Simulation summary

When the etch step (*Ge)2(*GeBr)GeBr + H2O(g) + H2O(g) → (*Ge)2(*GeBr)Ge(OH) + HBr(g) + H2O(g) (H2O replacing Br, with a second H2O as the proton's relay) on Ge(100)-(2×1), with one Br on each dimer atom (1.28 nm² cell) is calculated with r2SCAN+rVV10 (remark: the saddle may be that of another motion; so low a frequency is only rough), the lower bound on the imaginary frequency of the transition state is 35 1/cm.